First-principles data

- O vacancy near the amorphous SiO2/β-Ga2O3(-201) interface, 6.1 Å into the β-Ga2O3 from interface 1, total charge +1, reaction: H in the O vacancy → the vacancy + H on a nearby anion: r2SCAN + transition-state theory with a kT/h prefactor (remark: one path at one site in one model; not checked against measurements) decadic logarithm of the forward rate constant in 1/s, corrected for zero-point energy, at 125 °C -8.2, decadic logarithm of the forward rate constant in 1/s, corrected for zero-point energy, at 400 °C 0.6, log10 k_−1 (k_−1 in s⁻¹, reverse step, ZPE-corrected) at 125 °C 3.3, log10 k_−1 (k_−1 in s⁻¹, reverse step, ZPE-corrected) at 400 °C 7.5
- interstitial-type Ga defect near the boundary of non-crystalline HfO2 on non-crystalline In3GaZn2O8, 3.5 Å into the amorphous HfO2 from interface 1, bonded to 5 O at charge +3, bonded to 1 Hf + 3 O at charge +1: HSE06 (remark: one site in one model; one charge is only metastable; not converged with the cell's size; this method missed its lab check) Fermi level above the amorphous In3GaZn2O8 VBM at which charge states +3 and +2 have equal formation energy 3.40 eV, energy from the +3/+2 transition level up to the amorphous In3GaZn2O8 CBM -1.13 eV, Fermi level above the amorphous HfO2 VBM at which charge states +3 and +2 have equal formation energy 3.85 eV, energy from the +3/+2 transition level up to the amorphous HfO2 CBM 1.71 eV, Fermi level above the amorphous In3GaZn2O8 VBM at which charge states +3 and +1 have equal formation energy 2.84 eV, energy from the +3/+1 transition level up to the amorphous In3GaZn2O8 CBM -0.57 eV
- BN (F-43m), H–O defect pair (H_i–O_N), charge +1, spin 1/2, about C3v symmetry, nucleus: B with 1 H at 1.22 Å and 3 N at 1.51 Å, 1.22 Å from the atom with the most spin: HSE06 (remark: this charge is never the stable one) ¹¹B quadrupolar coupling constant CQ 0.26 MHz, ηQ 0.00, net spin within the atom's Voronoi cell 0.262 electrons, spin-up minus spin-down s occupation in the atom's PAW sphere 0.025 electrons, p-orbital spin population in the atom's PAW sphere 0.291 electrons
- bare bixbyite-type Y2O3(111), reaction Y(OCH3)3* + 3 H* (on O) → Y vacancy holding 3 H + Y(OCH3)3(g) at a top Y atom (originally bonded to 5 O), 1.94 nm² surface cell: rev-vdW-DF2//r2SCAN+rVV10 (remark: not checked against measurements) E_des of the etch product 6.77 eV
- amorphous Ga-Zn mixed oxide with a molar Ga-to-Zn ratio of 2:1, O atom (bonded to 1 Ga and 2 Zn; 3.89 Å from the defect) at an O vacancy with two H 3.4 and 5.8 Å away (charge +2; as one H on metal and a hydroxyl; the missing O was bonded to 2 Ga and 1 Zn; the metals nearest to the vacant site are Ga at 1.7 Å, Ga at 2.0 Å, Zn at 2.2 Å, Ga at 3.3 Å and Zn at 3.4 Å): LAK on r2SCAN geometries (remark: such values missed their lab check; a learned potential made the glass; includes a lasting rearrangement of the glass) ¹⁷O quadrupolar coupling constant C_Q 5.03 MHz
- β-N4Si3 (P6_3/m), substitutional Tc impurity at the Si site (Tc_Si), charge 0, spin 1/2, about Cs symmetry, nucleus: Si with 4 N at 1.70 to 1.74 Å, 3.01 Å from the atom with the most spin, mean of 2 alike: HSE06 (remark: the isotropic part lacks core polarization) ²⁹Si principal hyperfine coupling constant (smallest in magnitude) 2.33 MHz, intermediate-magnitude principal value of the ²⁹Si hyperfine tensor 3.47 MHz, silicon-29 hyperfine interaction along the principal axis of strongest coupling 4.40 MHz
- Ge(111) surface with each top-layer Ge bonded to one H, after 0.8 O/nm² are adsorbed, 1.25 nm² surface cell: r2SCAN+rVV10 (remark: from a provisional projection) average ICOHP per O–Ge bond, added O bound to 1 Ge and 1 H -6.93 eV, mean ICOBI bond order per O–Ge bond for added O bonded to 1 Ge and 1 H 0.80, mean O–H bond ICOHP for added O coordinated by 1 Ge and 1 H atoms -9.11 eV, mean ICOBI(O–H) bond order, added O bonded to 1 Ge and 1 H 0.82
- Ga dangling bond (backed by three N) with added NH2 near the interface of Al2SiO5 on GaN(0001), distance from interface 1 0.8 Å, within GaN, (0001) Ga-face in contact with Al2SiO5: TASK (remark: one site in one model; one charge is only metastable; a lower structure may be missing; the passivant also bonds to other atoms; its depth differs with its charge; the same calculation in HSE06 missed its lab check) thermodynamic charge-state transition energy (+2/0) from the valence band top of GaN -0.01 eV, thermodynamic charge-state transition energy (+1/0) from the valence band top of GaN -0.22 eV